Calculated properties

CuCd (Fd-3m, #227); r2SCAN; mean atomic volume 16 Å^3/atom
TcAgP4 (C2/m, #12); r2SCAN; mean atomic volume 17 Å^3/atom
RbTlH2S2 (I4/m, #87); HSE06; mean atomic volume 23 Å^3/atom
Ta2ReTc (Fm-3m, #225); r2SCAN; mean atomic volume 16 Å^3/atom
lead fluorosilicate (R-3m, #166); r2SCAN; mean atomic volume 12 Å^3/atom
Lu5Zn2N5 (I4/mmm, #139); r2SCAN+rVV10; mean atomic volume 13 Å^3/atom
Ca2MgCd (Fm-3m, #225); r2SCAN; mean atomic volume 29 Å^3/atom
BaB2C4 (Ama2, #40); r2SCAN; mean atomic volume 13 Å^3/atom
Sr3Al2O5Te (P213, #198); r2SCAN; mean atomic volume 19 Å^3/atom
Li3Be2I7 (C2, #5); r2SCAN; mean atomic volume 34 Å^3/atom
LuYRh2 (Amm2, #38); r2SCAN; mean atomic volume 20 Å^3/atom
NbHS2 (P63/mmc); rev-vdW-DF2; mean atomic volume 15 Å^3/atom